amorphous In-Zn oxide (In:Zn = 1:3), Zn atom (bonded to 4 O; 3.77 Å from the defect) at an O vacancy holding two H (charge +2; as one H on metal and a hydroxyl; the missing O was bonded to 4 Zn; nearest metals Zn at 1.9 Å, Zn at 1.9 Å, Zn at 2.1 Å, Zn at 3.2 Å and Zn at 3.4 Å) / DFT-r2SCAN (remark: not checked against measurements; a learned potential made the glass; without the cell's charged background, about 0.2 eV higher per unit of positive charge; with the core hole its sign may differ) / initial-state ΔBE(Zn 1s) vs. the Zn mean in the defect-free film: -0.18 eV / initial-state chemical shift of the Zn 1s XPS binding energy from the same atom's defect-free value: 0.07 eV
amorphous multicomponent oxide with In, Ga and Zn cations in a mole ratio of 2:3:1, In atom (with a share of the trapped electrons; neighbours O at 2.18, 2.19, 2.23 and 2.24 Å; nearest metal Ga at 2.69 Å; 3.87 Å from the defect) at an O vacancy holding one H (charge -1; as H on metal; the missing O was bonded to 1 In, 1 Ga and 2 Zn; nearest metals Zn at 1.8 Å, Zn at 1.9 Å, Ga at 2.1 Å, In at 2.4 Å and In at 3.4 Å) / LAK on r2SCAN geometries (remark: such values missed their lab check, which had only other elements; a learned potential made the glass; metals trap two of the electrons, and in HSE06 such forms are almost never as stable as charge +1) / QCC C_Q for In-115: -171 MHz / EFG asymmetry parameter η: 0.78
zinc-blende GaAs (F-43m), N on As's site next to a vacancy of As, net spin 0 μB at charge +3 and 1 μB at charge +2 / HISS (remark: one charge is never the lowest (negative U); this method missed its lab check) / (+3/+2) level relative to the valence band maximum: 0.47 eV / (+3/+2) level's depth below the conduction band minimum: 1.25 eV
single Mo adatom on Cu(111) with Co in a quarter of its top layer / DFT-PBEsol (remark: functionals disagree on its spin; the added element's arrangement is assumed) / shortest distance to an Cu atom at the transition state of the lowest-barrier hop: 2.48 angstrom / elevation above the unadsorbed surface's outermost atom at the activated state of the easiest hop: 1.93 angstrom / QTAIM (Bader) charge at the saddle point of the lowest-barrier hop: 0.41 e / absolute value of the Hirshfeld-projected spin moment on the adatom, easiest-hop TS: 3.64 μB